{"compound": "ZnSiO3", "space_group": "C2/m", "system": "(100) surface, 5.9 Å film", "method": "HSE06@PBE", "E_vac − E_VBM [eV]": 8.59}
{"compound": "WMo₂S₄TeSe", "system": "2D slab", "method": "HSE06", "calculated band gap Eg [eV]": 2.23}
{"compound": "InGaS2", "space_group": "R3m", "method": "PBE+D3(BJ)", "atomic volume [Å³/atom]": 23.8}
{"compound": "KLaHf2O6", "space_group": "I-42m", "method": "SevenNet-0 (machine-learned potential)", "ΔHf [eV atom⁻¹]": -3.32}
{"compound": "beta-NaS", "space_group": "P6₃/mmc", "system": "(112̄0)-oriented surface, 8.9 Å slab", "method": "HSE06", "calculated band gap Eg [eV]": 2.57}
{"compound": "TlGaTe₂", "space_group": "I4/mcm", "system": "(101)-oriented surface, 7.9 Å slab", "method": "HSE06@PBE", "E_vac − E_VBM [eV]": 5.02}
{"compound": "Ni₃Sn₂Sb₂", "space_group": "C2/m", "system": "(001)-oriented surface, 10.2 Å slab", "method": "LDA", "surface energy per unit area [J/m^2]": 0.94}
{"compound": "In4PAsSb2", "space_group": "R3m", "system": "neutral As vacancy, 32-atom cell", "method": "LDA", "remark": "doubtful", "density of electronic states g(E) within roughly 0.4 eV on either side of the Fermi level [states/eV per atom]": 0.163}